PBEsol run on ordered Mg0.5Cd0.5In2O4 [#12], neutral In vacancy defect (VIn) (4-fold site), 28-atom simulation cell, with respect to the elemental phases finished: formation energy E_f = 7.87 eV
r2SCAN run on TlMnSbI6 (11-20) surface [#149], 7.5 Å thick film finished: largest single-site spin moment (m_max) = 4.526 μB
r2SCAN run on barium strontium magnesium oxide (Ba2SrMg3O6) [#5] finished: G_VRH = 42.80 GPa, VRH Young's modulus = 110.5 GPa, enthalpy of mixing ΔH_mix from the P3121 end members BaMgO2 and SrMgO2 = 3.758 meV atom⁻¹, Poisson's ratio from the Hill-averaged bulk and shear moduli = 0.291, polycrystalline P-wave velocity = 5.687 km s⁻¹, speed of sound (shear waves, polycrystal) = 3.087 km s⁻¹
r2SCAN run on zirconium tungsten molybdenum nitride (ZrW2MoN2) [#99], (110)-oriented surface, 6.4 Å thick film finished: density of states within about 0.2 eV of the Fermi energy = 0.648 states/eV per atom
MGGAC run on Au5Ag2Al [Pbam] finished: calculated Eg = 0.00 eV
r2SCAN run on potassium gold cobalt oxide (K2AuCoO4) [#38], (010)-oriented surface, 8.8 Å thick film finished: surface energy per unit area = 0.24 J/m2
sX-LDA run on scandium gallium aluminum nitride (Sc2GaAl3N6) [#156] finished: calculated largest eigenvalue gap in the neighborhood of the Fermi level = 1.955 eV, calculated HOMO-LUMO gap = 1.955 eV
r2SCAN+D3(BJ) run on B-Ta2O5, Se substitutional on Ta (SeTa), sublattice concentration 1/12 finished: cell spin magnetic moment = 1 μB, largest single-site spin moment (m_max) = 0.166 μB
PBEsol+DMFT run on titanium chromium nitride (TiCrN2) [#164], Sn substitutional on Cr (SnCr) (site 1 of 2), sublattice concentration 1/12 (remark: not the ground state) finished: largest long-lived d-shell local moment in the paramagnetic state = 2.913 μB, maximum instantaneous local moment of a d shell = 3.137 μB
HSE06 run on Sc-Cu-Al compound Sc3Cu2Al [#123], neutral Sc vacancy defect (VSc) (8-fold site), 24-atom simulation cell, with respect to the elemental phases (remark: doubtful: it includes the strain energy of another functional's geometry) finished: formation energy E_f = 2.28 eV
r2SCAN run on Sr2Au3Ga [Pmm2] finished: average volume per atom = 25.2 Å^3/atom
LDA run on Fe-Ni-Ga compound FeNi3Ga12 [#38] (remark: doubtful: it includes the strain energy of another functional's geometry) finished: enthalpy of mixing ΔH_mix from the P42/mnm end members NiGa3 and FeGa3 = -7.764 meV atom⁻¹
r2SCAN+D3(BJ) run on lithium tantalum oxide (Li7TaO6) [#146], Se substitutional on O (SeO) (6-fold site), sublattice concentration 1/24 finished: energy of substitution = 4.42 eV
HSE06 run on Ru-Co-Cu compound Ru3Co2Cu [#38] finished: calculated Eg = 0.00 eV
r2SCAN+D3(BJ) run on ordered ZrTa0.5Nb0.5Te4 [#164], neutral Te vacancy defect (VTe) (site 3 of 4), 36-atom simulation cell, with respect to the elemental phases (remark: doubtful: a reported test of magnetic order or of stability may not show what is said of it) finished: formation energy E_f = 2.78 eV
MACE-MPA-0 (machine-learned potential) run on Co-Ni-Zn compound CoNi2Zn [#139], (100)-oriented surface, 7.1 Å thick film finished: surface energy per unit area = 1.94 J/m2